HSE06 run on AsBiGe2P2Sn2Zn2 [P1, #1], 2 + 2 superlattice finished: formation energy = 0.03 eV/atom
r2SCAN run on NbVRe2B4 [Amm2] finished: formation energy = -0.55 eV/atom
r2SCAN run on FeCo4Pt [Amm2] (remark: doubtful: it includes the strain energy of another functional's geometry) finished: formation energy = -0.08 eV/atom
PET-OMat-S (machine-learned potential) run on ordered Zr2Si0.5Ge0.5 [P4/mbm, #127], 2 + 2 superlattice finished: V/N = 19.8 Å3/atom
PBEsol+DMFT run on SrRhNiBi2 intermetallic [P4/nmm, #129] finished: long-time d-shell moment in the paramagnet (maximum over sites) = 0.120 Bohr magnetons, max. instantaneous d moment = 1.114 Bohr magnetons, quasi-particle mass in units of the bare band mass = 1.179
r2SCAN run on hafnium tantalum tungsten silicide (Hf2TaWSi2) [Pmn21, #31], 2 + 2 superlattice (remark: doubtful: two programs disagree under PBEsol) finished: absorption index k at 589 nm = 3.076
PBEsol run on zirconium nickel germanide (ZrNiGe) [Pnma, #62] finished: formation energy = -0.87 eV/atom
PBEsol run on Mn2FePb3 [Cmmm] finished: calculated band-gap energy = 0.00 eV
PET-MAD-S 1.6 (machine-learned potential) run on Hf4GaSn [P4/mcc], 1 + 1 superlattice finished: bulk modulus = 106 GPa
LDA run on ordered Hf1.5Zr1.5Pt2Ni [Pm, #6], 1 + 1 superlattice finished: electronic density of states near the Fermi level (within about 0.4 eV) = 0.740 states/eV per atom
PET-MAD-S 1.6 (machine-learned potential) run on strontium magnesium arsenide (SrMg2As2) [I4/mmm, #139] finished: elastic modulus C11 = 109.3 GPa, elastic modulus C12 = 13.49 GPa, elastic modulus C13 = 17.77 GPa, elastic modulus C33 = 87.80 GPa, elastic modulus C44 = -1.47 GPa, highest phonon frequency at q = 0 for the cell used in the calculation = 325.1 cm⁻¹
r2SCAN run on TaCo4Cu intermetallic [F-43m, #216] finished: formation energy = -0.02 eV/atom